Calculated properties

| crystal | case | theory | remark | result |
|---|---|---|---|---|
| H/Si0.5Ge0.5(100)-(2×1) at a coverage of one H on each dimer atom | etch step (*Si)2Ge(OH)2 + H2O(g) → (*Si)Ge(OH)3 + *SiH (H2O breaking the Ge-Si back bond; once the site has reacted with 1 H2O), site: Ge, initial bonds: O 1.79 Å, O 1.80 Å, Si 2.40 Å, Si 2.41 Å, bond broken: 2.41 Å, cell area: 1.22 nm² | HSE06-D3(BJ)//r2SCAN+rVV10 with a ωB97M-V cluster correction | not checked against measurements; one random arrangement of the alloy | adsorption energy before reaction (negative if bound) -0.46 eV; reaction energy (from the separated reactants to the product) -0.08 eV |
| α-cristobalite SiO2(101) with 4.9 single silanols per nm² | etch step (*O)3Si(OCH3) + HF(g) → (*O)2SiF(OCH3) + *OH (HF breaking the Si-O back bond), 1.63 nm² cell | HSE06-D3(BJ)//r2SCAN+rVV10 | not checked against measurements | adsorption energy before reaction (negative if bound) -0.72 eV; reaction energy (from the separated reactants to the product) 0.37 eV; reaction energy (from the separated reactants to the product, at the best site found) -0.30 eV |
| H/4H-SiC(0001) at a coverage of one H on every surface Si site | etch step (*C)3SiH + NF2(g) → (*C)3Si• + NHF2(g) (NF2• taking H), computational cell spanning 0.98 nm² in the surface plane | HSE06-D3(BJ)//r2SCAN+rVV10 | not checked against measurements; on the hexagonally stacked one of this polytype's two terraces | adsorption energy before reaction (negative if bound) -0.10 eV; reaction energy (from the separated reactants to the separated products) 0.67 eV; reaction energy (from the separated reactants to the adsorbed products, before desorption) 0.44 eV; desorption energy of the gaseous product 0.23 eV |
| otherwise passivated Si(001)-(2×1):H surface | reaction Si2Cl6(g) → Si2Cl5* + Cl* (dissociative adsorption) at the two atoms of one dimer (bare Si and bare Si), calculated in a cell of 2.36 square nanometers | RPBE//r2SCAN+rVV10 | not checked against measurements | adsorption energy before reaction (negative if bound) 0.51 eV; reaction energy (from the separated reactants to the product) -1.37 eV |
| clean Pt(111) | etch step CH3F(g) → CH3 (on 1 Pt) + F (on 1 Pt) (CH3F breaking its C-F bond), simulation cell with a 1.07 nm² cross-section parallel to the surface | RPBE//r2SCAN+rVV10 | not checked against measurements; its electronic state is in doubt | adsorption energy before reaction (negative if bound) 0.18 eV; reaction energy (from the separated reactants to the product) 0.45 eV |
| fivefold site of GaF3(01-12) | ligand transfer F* + AlCl(CH3)2 → Cl* + AlF(CH3)2, which hands Cl to a top Ga atom (originally bonded to 5 F), simulation cell with a 2.01 nm² cross-section parallel to the surface | rev-vdW-DF2//r2SCAN+rVV10 | not checked against measurements | adsorption energy before reaction (negative if bound) -2.00 eV |
| MgCl2(10-14) facet | ligand transfer Cl* + Sn(acac)2 → acac* + SnCl(acac), which hands acac to a top Mg atom (originally bonded to 5 Cl), simulation cell with a 1.56 nm² cross-section parallel to the surface | HSE06-D3(BJ)//r2SCAN+rVV10 | not checked against measurements | adsorption energy before reaction (negative if bound) -1.79 eV; reaction energy (from the separated reactants to the separated products) -0.65 eV; reaction energy (from the separated reactants to the adsorbed products, before desorption) -1.28 eV; desorption energy of the gaseous product 0.62 eV |
| fluorinated m-ZrO2(-111) with 18.0 F/nm² | ligand transfer F* + AlCl(CH3)2 → CH3* + AlFCl(CH3), which hands CH3 to a top Zr atom (originally bonded to 5 F and 3 O), simulation cell with a 1.33 nm² cross-section parallel to the surface | HSE06-D3(BJ)//r2SCAN+rVV10 | not checked against measurements; the starting site has a lower form; the surface is metastable, as it has a lower form | adsorption energy before reaction (negative if bound) -1.60 eV; reaction energy (from the separated reactants to the separated products) 0.26 eV; reaction energy (from the separated reactants to the adsorbed products, before desorption) -1.32 eV; desorption energy of the gaseous product 1.58 eV |